First-principles data

a free-standing (001) film of 6 cation layers cut from polar orthorhombic (Pca21) HfO2, polar axis c, with 1 HF taken up on each face per 26 Å² cell, faces named by its polarization as cut; HSE06 on r2SCAN+rVV10 geometries (remark: not checked against measurements; the film left that phase as it relaxed, and what it became depends on the search; rough, as the bare film leaves this phase); E_ads per HF on the clean slab (negative if exothermic) -1.933 eV
reaction Ir(MeCp)(cod)* → Ir(cyclo[C(CH2)CHCHCHCH])(cod)* + H* on Ir(211), cod: 1,5-cyclooctadiene; rev-vdW-DF2; C-H bond length in the transition state (breaking bond) 1.44 Å; magnitude of the imaginary frequency at the transition state in the rigid-slab approximation 760 cm⁻¹; net QTAIM charge on the adsorbate in the transition state -0.19 e; ZPE difference between transition state and initial state -0.14 eV
Si(111), with one CH3 on each top Si atom, surface Si atom (bonded to C and 3 Si; 1.9 Å below the surface's top heavy atom; one of 9 alike); r2SCAN+rVV10; d(Si–C) 1.91 Å; smallest bond length d(Si–Si) 2.35 Å; largest bonded Si–Si distance 2.36 Å
amorphous indium zinc oxide with an atomic In:Zn ratio of 1:2, O atom (neighbours Zn at 2.00 Å (which has 4 O), Zn at 2.06 Å (5 O), In at 2.13 Å (5 O), In at 2.19 Å (6 O); H at 2.25 Å; 2.24 Å from the defect) at interstitial H (charge 0; as H on metal; nearest metals Zn at 1.8 Å, Zn at 1.8 Å, Zn at 1.9 Å, Zn at 2.8 Å and In at 3.2 Å); r²SCAN (remark: a learned potential made the glass; this form is never the stable one in HSE06); isotropic ¹⁷O hyperfine constant a_iso -38.2 MHz; principal value of A(¹⁷O) with the smallest magnitude -20.8 MHz; intermediate-magnitude principal component of the oxygen-17 hyperfine interaction -21.1 MHz; principal value of A(¹⁷O) with the largest magnitude -72.6 MHz
O-doped puckered SnS monolayer, O on the S sublattice, free-standing; rev-vdW-DF2 (remark: depends on the cell's size; a lower bound, as the guest's own compounds aren't counted; not checked against measurements); neutral-state formation energy, Sn-rich, relative to O2 gas for O -2.17 eV; neutral-state formation energy, S-rich, relative to O2 gas for O -1.33 eV
an isolated pair of neutral S and Ar atoms, lowest electronic state found, spin-unrestricted; scalar-relativistic r2SCAN; difference between the numbers of majority- and minority-spin electrons at 0.15 Å 2; difference between the numbers of majority- and minority-spin electrons at 0.2 Å 2; difference between the numbers of majority- and minority-spin electrons at 0.25 Å 2; difference between the numbers of majority- and minority-spin electrons at 0.3 Å 2; difference between the numbers of majority- and minority-spin electrons at 0.35 Å 0.00; difference between the numbers of majority- and minority-spin electrons at 0.4 Å 0.00
clean InN(11-20), reaction Si (adatom) + In (top layer) → Si (top layer) + In (adatom) (an adatom's exchange into the top layer), 1.40 nm² cell; r2SCAN+rVV10; lower bound on the imaginary frequency of the transition state 143 cm⁻¹
elementary step SiHCH2CHCH2* → CH2CHCH2* + SiH* on Si-terminated IrSi(011) (b < a < c setting); harmonic transition-state theory on optB88-vdW//rev-vdW-DF2 (remark: the same calculation in rev-vdW-DF2 missed its lab check on barriers); log10 k_fwd (s⁻¹) at 200 °C 8.6; log10 k_fwd (s⁻¹) at 300 °C 9.6; log10 k_fwd (s⁻¹) at 400 °C 10.3; 300 °C reverse rate constant per site at unit coverages, log10(k/s⁻¹) 9.7
indium(III) phosphide (F-43m, no. 216), substitutional Ga on the In site at the (111) intrinsic stacking fault, charge state 0; r2SCAN (VASP) (remark: not checked against measurements); segregation energy at the site closest to the fault plane (negative = bound) 0.021 eV; E_seg at the most stable site near the fault, negative for binding 0.001 eV
gas-phase reaction BCl2(OEt) → BCl2(OH) + C2H4; transition-state theory on CCSD(T)//PBE0-D3(BJ) (remark: not checked against measurements); log10 of the HPL rate constant k∞ in s⁻¹ at 200 °C -14.9; log10 of the HPL rate constant k∞ in s⁻¹ at 300 °C -9.9; log10 of the HPL rate constant k∞ in s⁻¹ at 400 °C -6.3
Ta(NMe2)5 adsorbed on amorphous InGaZnO4 with 6.9 OH per nm², non-dissociative adsorption, θ = 0.86 nm⁻²; r2SCAN+rVV10 (remark: one small patch, and a learned potential made the glass; the surface is metastable, as it has a lower form; at best metastable, as a reacted form is lower in r2SCAN+rVV10); distortion energy of the surface on adsorption 1.53 eV; adsorbate preparation energy 1.68 eV; adsorbate-surface interaction energy relative to the deformed fragments -5.08 eV; Ec^nl contribution to E_ads -1.03 eV
CH2CHO adsorbed on Ru(0001); rev-vdW-DF2; q_Bader(ads) -0.59 e; ΔΦ upon adsorption (1 adsorbate per 1.02 nm²) -0.45 eV; harmonic ν_max of the adsorbate 3047 cm⁻¹
B20 rhodium silicide; RPBE (remark: not checked against measurements); λep 0.138; transport electron-phonon coupling constant λtr 0.136; logarithmic mean phonon energy, ω_log 22.0 meV
L12 HfIr3, Fuchs–Sondheimer p = 0, no grain-boundary scattering, averaged over orientations; r2SCAN with spin–orbit coupling + a Boltzmann size-effect model (remark: not checked against measurements; its bulk resistivity comes from a calculation that missed its lab check); 295 K resistivity of a 5 nm-thick film 22.3 micro-ohm cm; 295 K resistivity of a 10 nm-thick film 17.8 micro-ohm cm; 295 K resistivity of a 20 nm-thick film 15.5 micro-ohm cm; 295 K resistivity of a 50 nm-thick film 14.0 micro-ohm cm
a-SiO2 (4.1 OH/nm²), reaction O-H* + HfCp(NMe2)3 → O-Hf(C5H5)(NMe2)2* + HNMe2 (HfCp(NMe2)3 = (cyclopentadienyl)tris(dimethylamido)hafnium) at a full inhibitor layer of butyl(dimethylamino)dimethylsilane (bound by SiMe2(nBu)(NMe2) + H* → SiC6H15* + C2H7N; 2.1 per nm²), less one molecule per cell,, 1.45 nm² periodic slab, gas held at 10 Pa; transition-state theory on r2SCAN+rVV10 (remark: not checked against measurements; an unconfirmed saddle; one patch of a glass that a learned potential made; the slab has a lower form; with estimated vibrations); log₁₀ of the net reaction rate per surface site (s⁻¹) at 150 °C, side reactions ignored 4.1; log₁₀ of the net reaction rate per surface site (s⁻¹) at 250 °C, side reactions ignored 4.0; log₁₀ of the net reaction rate per surface site (s⁻¹) at 350 °C, side reactions ignored 3.4
a-InGaZnO (In:Ga:Zn = 1:1:4), O atom (bonded to 1 In, 1 Ga and 1 Zn; 3.45 Å from the defect) at interstitial H (charge -1; as a hydroxyl; nearest metals Zn at 2.5 Å, Zn at 2.6 Å, In at 2.7 Å, In at 2.8 Å and Zn at 2.9 Å); r²SCAN (remark: not checked against measurements; a learned potential made the glass; it may ionize in a larger cell; metals trap two of the electrons, and in HSE06 such forms are almost never as stable as charge +1; without the cell's charged background, about 0.2 eV higher per unit of positive charge; with the core hole its sign may differ); initial-state O 1s core-level shift (CLS) from the mean O binding energy in the defect-free film -0.35 eV; O 1s binding energy shift without final-state effects, relative to the same atom in the absence of the defect -0.18 eV
gas-phase dissociative ionization e⁻ + SiEt(NMe2)2 → SiEt(NMe2)⁺ + NMe2 + 2 e⁻; B2GP-PLYP-D3(BJ)//ωB97X-D3(BJ) (remark: not checked against measurements); thermochemical threshold at 0 K 9.62 eV
polar orthorhombic (Pca21) HfO2 with Al on 6.25% of the cation sites, Ce on 3.12% of the cation sites and compensating vacancies on 1.56% of the O sites, stress-free, one quasi-random Hf29Al2CeO63 cell; PBEsol; tr(ε^S)/3 (static, relative) 24.1; εa at fixed strain (static, long axis) 20.5; static dielectric constant along b at fixed strain 26.0; ε33^S (static, polar axis c) 25.7
S substituting for Co at the coincidence interface of Si-terminated CoSi2(111) with Ti(0001), substituting on the most open Co site, one solute atom per 0.86 nm², matched at 7:12 surface cells, rotated by 10.9°, Ti strained by -2.2% and -2.2%; r²SCAN (remark: not checked against measurements; an idealized interface, with no sites tried inside the Ti; the partner has distorted; a lower, rearranged form isn't counted; the host has moments that may be an artifact; the interface was relaxed in a higher electronic state); bulk-to-segregation-site energy difference for the solute, substitutional in bulk CoSi2 as reference (negative = exothermic segregation) 0.06 eV
gas-phase reaction Mo(cyclo[CH2CHCHCHCHCHCH])(CO)2 + SiH3OH → MoH(cyclo[CH2CHCHCHCHCHCH])(OSiH3)(CO)2, second reactant: a molecular model of a lone silanol, in its smallest model; surface modeled: silica; PBE0-D3(BJ)//ωB97X-D3(BJ) (remark: not checked against measurements); enthalpy of activation at 298 K (singlet pathway, from separated reactants) -5.0 kJ/mol
H2O adsorbed on the Al/Ir-terminated IrAl(110) surface; r2SCAN+rVV10//rev-vdW-DF2 (remark: the same calculation in rev-vdW-DF2 missed its lab check on binding energies); ΔG_ads (harmonic approximation, 200 °C, 10 Pa) 0.41 eV; ΔG_ads (harmonic approximation, 300 °C, 10 Pa) 0.62 eV; ΔG_ads (harmonic approximation, 400 °C, 10 Pa) 0.84 eV
clean C54-TiSi2(001) slab, C atom (bonded to 3 F and C; C-F 1.34 to 1.35 Å, C-C 1.52 Å) of intact adsorbed hexafluoroacetylacetone (enol), at a coverage of 0.64/nm²; PBEsol ΔSCF on r2SCAN+rVV10 geometries (remark: not checked against measurements; the thin slab distorts; the surface is metastable, as it has a lower form); core-level C 1s binding-energy shift (relative to C bonded to 3 F and C in gaseous Hhfac, 1.32, 1.34, 1.35 and 1.54 Å from its heavy neighbours, after adding the adsorbate-free surface's work function) -2.57 eV
Co at the Cu(111)/TaN(0001) coincidence interface with Ta-terminated WC-type TaN, substituting at the Cu site of greatest compression, areal density one solute per 0.66 nm², 4:3 cell matching, rotation angle 30°, TaN in-plane strains of -0.6% and -0.6%; r²SCAN (remark: not checked against measurements; an idealized interface, with no sites tried inside the TaN); E_seg vs. substitutional solute in bulk Cu (E_seg < 0: segregation favored) -0.03 eV
Ti2Pd3 (Cmcm, no. 63), r2SCAN-relaxed structure, c < b < a; LAK + Boltzmann transport with a constant mean free path (remark: not checked against measurements); transverse orbital magnetoresistance ratio averaged over three axes for field times mean free path of 100 T nm 3.3 %; transverse orbital magnetoresistance ratio averaged over three axes for field times mean free path of 1000 T nm 75 %; orbital Δρ/ρ (B ∥ I, three-axis average, Bℓ = 100 T nm) 1.8 %; orbital Δρ/ρ (B ∥ I, three-axis average, Bℓ = 1000 T nm) 29 %
surface reaction CH3C(CH3)(O)N_ads → CH3C(CH3)O_ads + N_ads on single-crystal Cu(111); rev-vdW-DF2; C-N bond length in the transition state (breaking bond) 2.12 Å; magnitude of the imaginary frequency at the transition state in the rigid-slab approximation 219 cm⁻¹; net QTAIM charge on the adsorbate in the transition state -1.07 e; ZPE difference between transition state and initial state -0.04 eV
pristine α-Al2O3(0001), C atom (in C3H5O2; bonded to 2 O and C) of reacted EtCOOH (split into C3H5O2 (on Al) and H (on O)), at a coverage of 0.73/nm²; r2SCAN on r2SCAN+rVV10 geometries (remark: other products may be lower; less sure, as electrons probably drifted into a level that the hole pulls down); C Bader charge (core-hole state, incl. hole charge) 0.49 e; increase in the adsorbate's Bader electron population with the core hole (an overestimate of the charge transfer) 0.21
H–Xe pair (neutral atoms, isolated), head-on approach along the lowest potential curve found, at the stated c.m. energy; scalar-relativistic PBE0 (remark: not checked against measurements); minimum internuclear distance at a collision energy of 1 eV 1.816 Å; minimum internuclear distance at a collision energy of 3 eV 1.457 Å; minimum internuclear distance at a collision energy of 10 eV 1.114 Å; minimum internuclear distance at a collision energy of 30 eV 0.838 Å; minimum internuclear distance at a collision energy of 100 eV 0.568 Å; minimum internuclear distance at a collision energy of 300 eV 0.3683 Å
Hf(NMe2)4 adsorbed on bare hexagonal La2O3(0001), non-dissociative adsorption, θ = 0.83 nm⁻²; r2SCAN+rVV10 (remark: not checked against measurements); adsorption energy (negative if bound) -2.66 eV
production of SiCl3⁻ plus InCl2 by dissociative attachment of a free electron to vapor-phase In(SiCl3)Cl2; PBE0-D3(BJ)//ωB97X-D3(BJ) (remark: not checked against measurements); thermochemical threshold at 0 K -0.37 eV
gas-phase dissociation SiMe3Br → SiMe3 + Br; ωB97M-V//ωB97X-D3(BJ) (remark: not checked against measurements); bond dissociation energy D_0 4.35 eV
the gas-phase dissociation Ni(CO)2(NCMe) → Ni(CO)2 + MeCN, NCMe: acetonitrile; ωB97M-V//ωB97X-D3(BJ) (remark: not checked against measurements); bond dissociation energy D_0 0.89 eV
the reaction NH2* + O* → NH* + OH* on Mo/N-terminated β-Mo2N(001); RPBE//rev-vdW-DF2 (remark: not checked against measurements); reaction energy relative to isolated adsorbed species, without coadsorbate interactions 0.13 eV